Computed values

Formula; Symmetry; Case; Method; Remark; Result; lab value
Ni2InBi; #187; neutral In antisite on the Bi site (In(Bi)) (site 1 of 2), simulation box of 36 atoms; r2SCAN+SOC; -; density of electronic states g(E) within roughly 0.4 eV on either side of the Fermi level 0.614 states/eV per atom; -
Ba2Mg3AlGe4; #115; neutral interstitial Ba (Ba(i)), simulation box of 30 atoms; HSE06; -; density of electronic states g(E) within roughly 0.4 eV on either side of the Fermi level 0.162 states/eV per atom; -
Zr2WTi2C5; R3m; neutral C vacancy (next to 3 Ti and 3 Zr), 40-atom cell; r²SCAN; -; density of electronic states g(E) within roughly 0.4 eV on either side of the Fermi level 0.288 states/eV per atom; -
RuSn2; I4/mcm; -; rSCAN; -; density of electronic states g(E) within roughly 0.4 eV on either side of the Fermi level 0.624 states/eV per atom; -
TiNbGaC; #186; Al substituting for Ga (Al(Ga)), 12.5% Al doping; v2-sregTM; -; density of electronic states g(E) within roughly 0.4 eV on either side of the Fermi level 0.340 states/eV per atom; -
LaIrAl3; #107; Zr substituting for La (Zr(La)), 1 out of 5; OFR2; -; density of electronic states g(E) within roughly 0.4 eV on either side of the Fermi level 0.553 states/eV per atom; -
Pd3Ag2Al; #12; neutral Pd monovacancy (V(Pd)) (13-fold site), simulation box of 36 atoms; HSE06; -; density of electronic states g(E) within roughly 0.4 eV on either side of the Fermi level 0.220 states/eV per atom; -
NaCd4As3; #166; Al substituting for Cd (Al(Cd)) (3-fold site), 1 out of 16; HSE06; -; density of electronic states g(E) within roughly 0.4 eV on either side of the Fermi level 0.125 states/eV per atom; -
Mg2Pt5Sb; Pbam; neutral Pt vacancy (site 2 of 3), 32-atom cell; r²SCAN; -; density of electronic states g(E) within roughly 0.4 eV on either side of the Fermi level 0.342 states/eV per atom; -
Ag2GeSbS4; Pmn21; Te substituting for Sb, 1 in 4; r²SCAN; -; density of electronic states g(E) within roughly 0.4 eV on either side of the Fermi level 0.121 states/eV per atom; -
marcasite-type CoSe2; -; Al substituting for Co (Al(Co)), 1 out of 8; r²SCAN; -; density of electronic states g(E) within roughly 0.4 eV on either side of the Fermi level 0.718 states/eV per atom; -
Zr7Te; #225; Cl substituting for Te (Cl(Te)), 1 out of 4; r2SCAN-L; -; density of electronic states g(E) within roughly 0.4 eV on either side of the Fermi level 1.227 states/eV per atom; -
Ru4Ir4Co; I4/mmm; neutral Ru vacancy, 27-atom cell; PBEsol; -; "density of electronic states g(E) within roughly 0.4 eV on either side of the Fermi level 1.078 states/eV per atom; spin polarisation of the electronic states near the Fermi level -1.83 %; total spin magnetic moment of the cell 1.008 Bohr magnetons; largest atomic spin magnetic moment 0.764 Bohr magnetons"; -
Ca2Pd3Sn2; #160; neutral Ca monovacancy (V(Ca)) (13-fold site), simulation box of 28 atoms; HSE12; doubtful: the cell, or its vacuum, may be too small for this result; density of electronic states g(E) within roughly 0.4 eV on either side of the Fermi level 0.386 states/eV per atom; -
A15 Mo3Al; -; Nb substituting for Al (Nb(Al)), 25% Nb doping; MS2; doubtful: differences from other cells or methods may come from unequal k-meshes, smearings or other settings; density of electronic states g(E) within roughly 0.4 eV on either side of the Fermi level 0.547 states/eV per atom; -
Au4AgCu2Sn5; #156; neutral Au monovacancy (V(Au)) (site 2 of 4), simulation box of 36 atoms; r²SCAN; -; density of electronic states g(E) within roughly 0.4 eV on either side of the Fermi level 0.376 states/eV per atom; -
Pd6Cu2B; #225; Ag substituting for Pd (Ag(Pd)), 1 out of 24; PBEsol; doubtful; density of electronic states g(E) within roughly 0.4 eV on either side of the Fermi level 0.588 states/eV per atom; -
Ga5AlN3As3; #156; Sn substituting for Ga (Sn(Ga)) (site 5 of 5), 1 out of 15; SOGGA11; -; density of electronic states g(E) within roughly 0.4 eV on either side of the Fermi level 0.171 states/eV per atom; -
Sr8RhAu2; #12; Pt substituting for Au (Pt(Au)), 1 out of 6; optB88-vdW; -; density of electronic states g(E) within roughly 0.4 eV on either side of the Fermi level 0.633 states/eV per atom; -
AuAl; #62; Tl substituting for Al (Tl(Al)), 25% Tl doping; PBEsol; -; density of electronic states g(E) within roughly 0.4 eV on either side of the Fermi level 0.259 states/eV per atom; -
HfIrCuAl; F-43m; V substituting for Hf, 1 in 8; mBEEF; -; density of electronic states g(E) within roughly 0.4 eV on either side of the Fermi level 0.531 states/eV per atom; -
W5MoIr5Cu; Pm; neutral W vacancy (site 1 of 5), 24-atom cell; HSE06; -; density of electronic states g(E) within roughly 0.4 eV on either side of the Fermi level 0.573 states/eV per atom; -
NpCo2; #227; -; rev-vdW-DF2; doubtful: the run may have ended in a false, metastable or unconverged electronic or spin state; "density of electronic states g(E) within roughly 0.4 eV on either side of the Fermi level 2.328 states/eV per atom; largest atomic spin magnetic moment 0.000 Bohr magnetons"; ordered moment 0.5 μB (Laves phase, polycrystal, for Np, 5 K, field-induced ferromagnetic state above 25 kOe, neutron diffraction)
IrGe2; #12; neutral Ge monovacancy (V(Ge)) (site 3 of 3), simulation box of 36 atoms; SCAN+rVV10; -; density of electronic states g(E) within roughly 0.4 eV on either side of the Fermi level 0.389 states/eV per atom; -
TaMo3S7Se; #156; Cl substituting for Se (Cl(Se)), 1 out of 4; BEEF-vdW; -; density of electronic states g(E) within roughly 0.4 eV on either side of the Fermi level 0.306 states/eV per atom; -
Ta2VFe; #221; -; PBEsol; -; density of electronic states g(E) within roughly 0.4 eV on either side of the Fermi level 0.803 states/eV per atom; -
6R-TaS2; -; Ge substituting for Ta (Ge(Ta)) (site 2 of 2), 1 out of 8; r2SCAN+D3(BJ); -; density of electronic states g(E) within roughly 0.4 eV on either side of the Fermi level 0.381 states/eV per atom; -
AuAsTe; #62; neutral Te monovacancy (V(Te)), simulation box of 24 atoms; PBEsol; -; density of electronic states g(E) within roughly 0.4 eV on either side of the Fermi level 0.360 states/eV per atom; -
Y4RhNi; #15; -; r2SCAN+rVV10; -; density of electronic states g(E) within roughly 0.4 eV on either side of the Fermi level 0.975 states/eV per atom; -
Ir3Sn7; #229; Pt substituting for Ir (Pt(Ir)), 1 out of 12; r²SCAN; -; density of electronic states g(E) within roughly 0.4 eV on either side of the Fermi level 0.301 states/eV per atom; -
Sr4TiRuO8; #65; -; BEEF-vdW; -; "density of electronic states g(E) within roughly 0.4 eV on either side of the Fermi level 0.251 states/eV per atom; spin polarisation of the electronic states near the Fermi level -95.00 %; largest atomic spin magnetic moment 1.367 Bohr magnetons"; -
Hf2Zr3NbN6; #99; C substituting for N (C(N)) (next to 1 Hf and 5 Zr), 16.7% C doping; PBEsol; -; density of electronic states g(E) within roughly 0.4 eV on either side of the Fermi level 0.291 states/eV per atom; -